Computed values

With HSE06 hybrid DFT, we obtain for the (10-11) surface of Cu3Si2 (R-3m) (9.3 Å film) a work function of 4.56 eV.

With HSE06 hybrid DFT, we obtain for TiTa₂Si₂(100) surface (P4/mbm, #127) (13.2 Å thick) a work function of 4.25 eV.

With GGA-PBEsol, we obtain for Pt₈Sb(100) surface (I4/mmm, #139) (8.4 Å thick) a work function of 5.31 eV.

Calculations on a Br_Se center (next to 3 Ta) in a sheet of VTaCSe₂ (x_Br = 12.5%) with HSE06 hybrid DFT (remark: doubtful) yield a work function of 4.50 eV.

With rev-vdW-DF2, we obtain for LaRuSi₂(010) surface (P2₁/m, #11) (10.2 Å thick) a work function of 3.84 eV.

With r2SCAN meta-GGA, we obtain for TaPt₂Ni(100) surface (Pmmn, #59) (8.8 Å thick) a work function of 5.01 eV.

Calculations on a (100) surface slab of V₂Al₃ (≈9-Å-thick layer, film plane {310} in the underlying cubic frame, outermost Al exchanged for Ga) with GGA-PBEsol yield a work function of 3.97 eV.

With GGA-PBEsol, we obtain for Ta₅RhPt₄(101) surface (P4/mmm, #123) (11.1 Å thick) a work function of 4.72 eV.

With HISS, we obtain for orthorhombic dimolybdenum carbide(110) surface (3.7 Å thick) a work function of 3.51 eV. As measured, Mo2C (phase not stated) has a work function of 4.74 eV.

With r2SCAN meta-GGA, we obtain for Ag₃In(101̄0) surface (P6₃/mmc, #194) (10.2 Å thick) a work function of 4.29 eV.

Calculations on a (110) film of Mg2ZrTi (about 8 Å thick) with r2SCAN meta-GGA yield a work function of 3.58 eV.

Calculations on Ni₆Zn₂Ge(101̄0) surface (P6̄2m, #189) (5.9 Å thick) with HSE06 hybrid DFT yield a work function of 4.66 eV.

With GGA-PBEsol, we obtain for TiTaSb(100) surface (I4/mmm, #139) (4.0 Å thick) a work function of 4.28 eV.

With AM05, we obtain for a (001) film of Sc3Se (about 8 Å thick, with In for the outermost Sc) a work function of 3.57 eV.

Calculations on NiCu₃(100) surface (I4/mmm, #139) (5.3 Å thick) with GGA-PBEsol yield a work function of 4.86 eV.

With r2SCAN+SOC, we obtain for HfPtPd₂(001) surface (Cmcm, #63) (9.2 Å thick) a work function of 4.93 eV.

With HISS+SOC, we obtain for the (110) surface of HfNbN2 (Pbcm) (8.0 Å film) a work function of 3.53 eV.

Calculations on OsRuP₄(110) surface (P2/m, #10) (10.1 Å thick) with GGA-PBEsol yield a work function of 5.05 eV.

Calculations on tetragonal molybdenum digermanide(100) surface (8.2 Å thick) with GGA-PBEsol yield a work function of 4.70 eV.

With HSEsol, we obtain for a (110) surface slab of ThAu₂In (thickness ≈ 12 Å, Ag substituted for the outermost Au) a work function of 3.96 eV.

With r2SCAN meta-GGA, we obtain for Ti₂NbAl₃(010) surface (Cmmm, #65) (11.9 Å thick) a work function of 4.01 eV.

Calculations on La₃Au₂Ag₃(101̄0) surface (P6̄2m, #189) (12.9 Å thick) with HSE06 hybrid DFT yield a work function of 2.91 eV.

Calculations on VMn₂Zn(110) surface (P4/mmm, #123) (4.1 Å thick) with DFT-LDA (remark: doubtful) yield a work function of 4.53 eV.

With r2SCAN+D3(BJ), we obtain for the (11-20) surface of ZrTaCSn (P-3m1) (8.2 Å film) a work function of 3.76 eV.

Calculations on TaNi₅(100) surface (C2/m, #12) (7.6 Å thick) with HSE06 hybrid DFT yield a work function of 4.59 eV.

With SOGGA, we obtain for a (010) surface slab of Hf₂NiGeSi (ca. 8 Å thick, in the ordered crystal's own setting, outermost Ge sites occupied by Pd) a work function of 4.25 eV.

Calculations on MoRu₂Ni(100) surface (Imm2, #44) (4.1 Å thick) with GGA-PBEsol yield a work function of 4.43 eV.

With r2SCAN meta-GGA, we obtain for the (100) surface of CrPd2Au6 (C2/m) (11.5 Å film) (remark: not the ground state) a work function of 4.86 eV.

With r2SCAN+SOC, we obtain for Cu₂HfP₂(101̄1) surface (P3̄m1, #164) (8.6 Å thick) a work function of 5.34 eV.

With rev-vdW-DF2, we obtain for a (100) film of Hf2In5 (about 10 Å thick, with Tl for the outermost In) a work function of 4.01 eV.

With HSE03, we obtain for PtNi₂CuAl₄(110) surface (P4mm, #99) (10.3 Å thick) a work function of 4.80 eV.

With r2SCAN+D3(BJ)-ATM, we obtain for VPt(101) surface (P4/mmm, #123) (19.8 Å thick) a work function of 5.07 eV.